Computed values

Ta3NbW2C3 [P3m1] by r2SCAN meta-GGA -> density of states within about 0.4 eV of the Fermi level 0.339 states/eV per atom
TiFeSi [Pnma, #62] by DFT (PBEsol) -> density of states within about 0.4 eV of the Fermi level 0.562 states/eV per atom, shear modulus (Hill average) 98.93 GPa, Young's modulus (Hill average) 254.2 GPa, Poisson's ratio (Hill average) 0.285, longitudinal speed of sound in a polycrystal 7.581 km/s, transverse speed of sound in a polycrystal 4.158 km/s